{"compound": "Al3AgAs2Te2", "space_group": "No. 115", "method": "r2SCAN+rVV10", "incompressibility [GPa]": 62}
{"compound": "V2Os7C", "space_group": "P63/mmc", "method": "r²SCAN", "formation energy from the elements [eV per atom]": -0.2}
{"compound": "Sn2LiKTe3", "space_group": "No. 31", "method": "r2SCANh", "calculated bandgap [eV]": 0.8}
{"compound": "BeTiB", "space_group": "No. 194", "method": "r²SCAN", "mass density [g cm⁻³]": 3.87, "decomposition energy ΔEd (compound minus competing phases) [meV/atom]": 97, "E_coh [eV per atom]": 5.48, "DOS at the Fermi level [per eV per atom]": 0.44}